{"compound": "epsilon-FeO(OH)", "method": "r2SCAN+U", "ΔHf [eV/atom]": -1.48, "experiment": "FeO(OH) (goethite (α), Pnma): formation enthalpy -559.3 kJ/mol, or -1.449 eV/atom (298 K)"}